Computed values

When an isolated 3.02 nm thick (0001) slab of hexagonal molybdenum phosphide (space group P-6m2, #187) (19-atomic-layer slab, Mo termination on both surfaces, ordered O overlayer adsorbed on the upper one at a coverage of 5.5 atoms/nm², 300 K, current ∥ [11-20], atomic-sphere projection) is calculated with DFT-r2SCAN, the layer-resolved ballistic conductance fraction (layer 12 from the top, P plane) is 0.5 %, the layer-resolved ballistic conductance fraction (layer 13 from the top, Mo plane) is 8.5 %, the layer-resolved ballistic conductance fraction (layer 14 from the top, P plane) is 0.5 %, the layer-resolved ballistic conductance fraction (layer 15 from the top, Mo plane) is 8.9 %, the layer-resolved ballistic conductance fraction (layer 16 from the top, P plane) is 0.5 % and the layer-resolved ballistic conductance fraction (layer 17 from the top, Mo plane) is 12.0 %.

We ran DFT-r2SCAN on a free-standing [100] nanowire (d = 0.61 nm) of orthorhombic rhodium silicide (space group Pnma, #62) (12-atom Rh6Si6 repeat unit, axial transport at 300 K, atomic-sphere projection) (remark: magnetic here, unlike the bulk, perhaps spuriously; functionals differ widely on its moments; another spin state competes) and found that its relative contribution of under-coordinated atoms to the ballistic conductance is 99.0 %.

When an isolated 1.73 nm thick (111) slab of cubic purple plague (space group Fm-3m, #225) (15 atomic layers, Al termination top and bottom, bulk-truncated d12(Al–Au) = 0.87 Å, 300 K, I ∥ [10-1], site-projected within atomic spheres) is calculated with DFT-r2SCAN, the layer-resolved ballistic conductance fraction (layer 1 from the top, Al plane) is 4.5 %, the layer-resolved ballistic conductance fraction (layer 2 from the top, Au plane) is 13.1 %, the layer-resolved ballistic conductance fraction (layer 3 from the top, Al plane) is 3.8 %, the layer-resolved ballistic conductance fraction (layer 4 from the top, Al plane) is 3.7 %, the layer-resolved ballistic conductance fraction (layer 5 from the top, Au plane) is 11.8 % and the layer-resolved ballistic conductance fraction (layer 6 from the top, Al plane) is 3.6 %.

When an isolated 0.59 nm thick (001) slab of tetragonal tantalum arsenide (space group I41md, #109) (thickness: 4 atomic layers, faces: nonequivalent, top termination: Ta, top-face adsorbate: F (ordered, 8.4 atoms/nm²), T: 300 K, current: in-plane <100> axis of lower conductance, projection: atomic spheres) is calculated with DFT-r2SCAN, the proportion of the total ballistic conductance G_bal in the fluorine adlayer is 4.3 %, the layer-resolved ballistic conductance fraction (layer 1 from the top, Ta plane) is 44.0 %, the layer-resolved ballistic conductance fraction (layer 2 from the top, As plane) is 4.6 %, the layer-resolved ballistic conductance fraction (layer 3 from the top, Ta plane) is 36.0 % and the layer-resolved ballistic conductance fraction (layer 4 from the top, As plane) is 11.1 %.

We ran DFT-r2SCAN on an isolated 1.75 nm thick (0001) slab of hexagonal tantalum disilicide (space group P6222, #180) (decomposed using atomic-sphere projections, conduction along [11-20] at 300 K, film of 8 atomic planes) and found that its layer-resolved ballistic conductance fraction (layer 1 from the top, mixed Ta–Si plane) is 24.5 %, its layer-resolved ballistic conductance fraction (layer 2 from the top, mixed Ta–Si plane) is 12.4 %, its layer-resolved ballistic conductance fraction (layer 3 from the top, mixed Ta–Si plane) is 8.2 %, its layer-resolved ballistic conductance fraction (layer 4 from the top, mixed Ta–Si plane) is 5.7 %, its layer-resolved ballistic conductance fraction (layer 5 from the top, mixed Ta–Si plane) is 7.9 % and its layer-resolved ballistic conductance fraction (layer 6 from the top, mixed Ta–Si plane) is 7.5 %.

When a free-standing [10-10] nanowire (d = 1.03 nm) of trigonal Al3Pt2 (space group P-3m1, #164) (38-atom Al22Pt16 repeat unit, axial transport at 300 K, atomic-sphere projection) is calculated with DFT-r2SCAN, the relative contribution of under-coordinated atoms to the ballistic conductance is 77.0 %.